Simulation summary

Calculations on Br2Cl4HfTl2 [C2/m] with PET-OMat-S (machine-learned potential) yield a cell volume per atom of 33.3 Å³/atom.
Calculations on a (100)-oriented surface of Ca3Ir4Sn4 [I-43m] (8.0 Å film) with SevenNet-l3i5 (machine-learned potential) yield a surface energy γ of 0.92 J/m^2.
With r2SCAN+rVV10, we obtain for an ultrathin sheet of BiGeScTe4 [R3m] (1 layer) (remark: doubtful) a valence band maximum below the vacuum level of 6.01 eV.
Calculations on GaIr3Zn2 [Cmmm] with DFT (LDA) (remark: doubtful: it includes the strain energy of another functional's geometry) yield a ΔHf of -0.29 eV atom⁻¹.
Calculations on a (10-10)-oriented surface of Ga3MnY2 [P6_3/mmc] (14.3 Å film) with DFT-r2SCAN yield an average DOS within approximately ±0.2 eV of the Fermi level of 0.485 states/eV per atom, a spin polarization near the Fermi level of 3.22 % and a maximum site-projected spin moment of 3.871 μB.
Calculations on the point defect Fe(Ir)^{0} in FeHf2Ir [P4/mmm] (32-atom cell) with DFT-r2SCAN yield an average nearest-neighbor outward relaxation at the defect site of -0.038 angstrom and a maximum host-atom displacement Δr_max of 0.038 angstrom.
Calculations on a (010)-oriented surface of Ca8InMg2 [Imm2] (8.8 Å film) with HSE03 yield a calculated VBM–CBM gap of 0.00 eV.
Calculations on the point defect Au(i)^{0} in Au2Ca [Imma] (24-atom cell) with DFT-r2SCAN yield an average DOS within approximately ±0.4 eV of the Fermi level of 0.306 states/eV per atom.